Simulation summary

We ran vdW-DF-cx on YHCl in R-3m, rhombohedral and found that its exfoliation energy (E_exf) is 15.2 meV/Å^2. When alpha-germanium selenide is calculated with r2SCAN+D4, the exfoliation energy (E_exf) is 26.7 meV/Å^2. When 1T-silicon ditelluride in P-3m1, trigonal is calculated with r2SCAN+rVV10, the exfoliation energy (E_exf) is 18.6 meV/Å^2. We ran r2SCAN+D4 on PbFCl-type bismuth oxybromide and found that its exfoliation energy (E_exf) is 15.5 meV/Å^2. We ran r2SCAN+rVV10 on Sn2Bi4TeSe in R3m, rhombohedral and found that its exfoliation energy (E_exf) is 38.5 meV/Å^2 and its exfoliation energy per unit area without the van der Waals term is 20.8 meV/Å^2. We ran r2SCAN+rVV10 on LaI2 in I4/mmm and found that its exfoliation energy (E_exf) is 16.5 meV/Å^2. We ran r2SCAN+rVV10 on Sb2Se2S in R-3m and found that its exfoliation energy (E_exf) is 19.2 meV/Å^2. We ran optB86b-vdW on NdTe2Se in Cmcm, orthorhombic and found that its exfoliation energy (E_exf) is 26.3 meV/Å^2.